compound	space group	system	method	remark	result
SiHI2 adsorbed on Co/Si-terminated CoSi(100) precovered with 20.5 Co per nm²	-	1.17 nm² cell	rev-vdW-DF2	an adsorbed state may be short-lived	shortest bond from adsorbate Si to surface Co 2.20 Å; shortest bond from adsorbate H to surface Co 1.58 Å; shortest bond from adsorbate I to surface Co 2.53 Å; longest I-Si bond length within the adsorbate 2.67 Å; Si-H bond length within the adsorbate 1.77 Å
NbC	Fm-3m	Re_i diffusion	DFT (r2SCAN)	-	Bader charge of Re (in the lowest state) 0.50 e; magnetic moment of Re (in the lowest state) 0 μB; relaxation volume (in the lowest state) 26.1 Å³; shortest Re-C distance (in the lowest state) 1.96 Å; shortest Re-Nb distance (in the lowest state) 2.25 Å
InGaZnO4	P2/m	Re substitutional on Ga (Re_Ga), Ga and Zn ordered in rows, charge +1, spin 3/2, about C1 symmetry, nucleus: O with 1 Re at 1.93 Å and 2 Zn at 1.98 to 2.07 Å, 1.93 Å from the atom with the most spin	r2SCAN on HSE06 geometries	in a test radical the isotropic part was over 25% off the all-electron value	isotropic ¹⁷O hyperfine coupling a -15.0 MHz; axial ¹⁷O hyperfine coupling b (A∥ = a + 2b) 4.99 MHz
SiH(CH3)3 adsorbed on Mo(110) precovered with 4.5 N(CH3)2 per nm²	-	1.12 nm² cell	rev-vdW-DF2	-	net Bader charge on the adsorbate -0.01 e; work function change on adsorption 0.14 eV; highest harmonic wavenumber of the adsorbate 3015 cm-1